We ran r2SCAN+rVV10 on a cluster of 6 Ni atoms on the clean rutile TiO2(110) surface (most stable structure that is 3D or stands on the surface) (remark: depends on the slab's thickness) and found that its closest Ni···Ni contact within the cluster is 2.27 Å, its nearest-neighbor distance to a surface O atom is 1.98 Å, its q_B(cluster) is 1.47 e, its net Hirshfeld spin moment of the cluster is 5.2 μB and its metal–support adhesion energy of the whole cluster, with the free cluster held in its adsorbed shape (positive if bound) is 7.19 eV.

When a 3-atom Ni cluster on α-cristobalite SiO2(101) with 2.4 OSiMe3 and 2.4 OH per nm² (lowest flat-lying form) is calculated with r2SCAN+rVV10 (remark: an atom lies within the surface), the closest Ni···Ni contact within the cluster is 2.20 Å, the nearest-neighbor distance to a surface H atom is 1.82 Å, the q_B(cluster) is 0.27 e, the net Hirshfeld spin moment of the cluster is 2.1 μB and the metal–support adhesion energy of the whole cluster, with the free cluster held in its adsorbed shape (positive if bound) is 2.53 eV.